First-principles data

- AgHfInMg in P4mm: r²SCAN interband ε2 (3 eV) 20, interband ε2 (5 eV) 4.4
- Al<sub>2</sub>BaCu in R-3m: r²SCAN interband ε2 (3 eV) 12, interband ε2 (5 eV) 5.7
- Ni<sub>3</sub>PdSi<sub>4</sub>Y<sub>2</sub> in P-4m2: r²SCAN interband ε2 (0.5 eV) 35, interband ε2 (0.75 eV) 27, interband ε2 (1 eV) 23, interband ε2 (1.25 eV) 21, interband ε2 (1.5 eV) 18, interband ε2 (2 eV) 12
- Ag<sub>2</sub>Au<sub>9</sub>Sr<sub>3</sub> in Immm: r²SCAN interband ε2 (0.5 eV) 62, interband ε2 (0.75 eV) 58, interband ε2 (1 eV) 35, interband ε2 (1.25 eV) 28, interband ε2 (1.5 eV) 22, interband ε2 (2 eV) 9.6
- InSb<sub>2</sub>Zr<sub>5</sub> in I4/mcm: r²SCAN interband ε2 (3 eV) 11, interband ε2 (5 eV) 9.4
- Y5Te3 in P63/mcm: r²SCAN+rVV10 interband ε2 (3 eV) 6.9, interband ε2 (5 eV) 8.8
- Pd<sub>6</sub>Sn<sub>4</sub>Sr in P-6m2: r²SCAN interband ε2 (0.5 eV) 82, interband ε2 (0.75 eV) 57, interband ε2 (1 eV) 48, interband ε2 (1.25 eV) 29, interband ε2 (1.5 eV) 14, interband ε2 (2 eV) 14
- Ni<sub>2</sub>RuTi<sub>3</sub> in P4/mmm: r²SCAN interband ε2 (3 eV) 24, interband ε2 (5 eV) 13
- IrNb in P2<sub>1</sub>/m: r²SCAN interband ε2 (3 eV) 26, interband ε2 (5 eV) 15
- AuNb<sub>4</sub>Ta<sub>4</sub> in I4/mmm: r²SCAN interband ε2 (0.5 eV) 113, interband ε2 (0.75 eV) 69, interband ε2 (1 eV) 53, interband ε2 (1.25 eV) 38, interband ε2 (1.5 eV) 31, interband ε2 (2 eV) 23
- CoLa<sub>2</sub>Ru<sub>2</sub> in Immm: r²SCAN interband ε2 (0.5 eV) 55, interband ε2 (0.75 eV) 42, interband ε2 (1 eV) 33, interband ε2 (1.25 eV) 32, interband ε2 (1.5 eV) 30, interband ε2 (2 eV) 25
- GaMgRh<sub>4</sub>Sc<sub>2</sub> in P4/mmm: r²SCAN interband ε2 (3 eV) 10, interband ε2 (5 eV) 12